DFT results

crystal  space group  case  functional  remark  surface energy γ [J m⁻²]
PdIn  P213  (001) surface, 5.2 Å film  r2SCAN+D3(BJ)-ATM  -  1.16
tetragonal Ag₂CuMg  I4̄m2  (100) facet, 5.9 Å thick layer  LDA  doubtful: it includes the strain energy of another functional's geometry  1.28
NiB4  R-3m  (11-20) surface, 7.2 Å film  HSE12s  doubtful: it includes the strain energy of another functional's geometry  2.60
Zr2TiAl  Fm-3m  (110) surface, 4.8 Å film  TM  doubtful: it includes the strain energy of another functional's geometry  1.93
CdHgSe2  Cm  (010) surface, 8.7 Å film  HSE06  -  0.22
tetragonal Cd₂InNaS₄  I4̄2m  (100) facet, 12.1 Å thick layer  r2SCAN  -  0.61
Hf3BSe3  P21/m  (010) surface, 3.6 Å film  r2SCAN  -  1.26
tetragonal Cr₂RuV₃  P4/mmm  (101) facet, 8.3 Å thick layer  r2SCAN+rVV10  -  3.75
trigonal AuPt₂Zn₇  P3m1  (112̄0) facet, 8.5 Å thick layer  r2SCAN+D3(BJ)-ATM+SOC  doubtful: it includes the strain energy of another functional's geometry  1.15
monoclinic Bi₃ScSe₆  P2₁/m  (010) facet, 6.0 Å thick layer  r2SCAN  -  0.47
orthorhombic N₂NbOY  Pmc2₁  (010) facet, 18.5 Å thick layer  PBEsol  -  0.90
tetragonal ordered RuGe₀.₂₅Si₀.₇₅  P4/mmm  (110) facet, 8.3 Å thick layer  PET-OMat-S (machine-learned potential)  -  1.45
tetragonal N₄TaZr₄  I4/m  (001) facet, 9.2 Å thick layer  LDA  doubtful: it includes the strain energy of another functional's geometry  1.92
trigonal LiLuTe₂  P3̄m1  (112̄0) facet, 6.3 Å thick layer  PET-MAD-S 1.6 (machine-learned potential)  -  0.70
TaNi  P4/nmm  (001) surface, 11.5 Å film  WC  doubtful: it includes the strain energy of another functional's geometry  3.79
tetragonal HfP₂Sc  I4₁/amd  (110) facet, 5.5 Å thick layer  LDA  doubtful: it includes the strain energy of another functional's geometry  2.04